Calculated properties

| compound | space group | theory | formation energy from the elements [eV per atom] |
|---|---|---|---|
| tetragonal Al3 Co1 Ru2 | P4/mmm | OFR2 | -0.62 |
| orthorhombic Pb1 Si7 | Cmm2 | DFT (r2SCAN) | 0.24 |
| rhombohedral Br1 Cl2 La1 | R-3m | r2SCAN+D3(BJ) | -2.56 |
| trigonal Au2 La1 Sb2 Sr1 | P-3m1 | PET-MAD-S 1.6 (machine-learned potential) | -1.04 |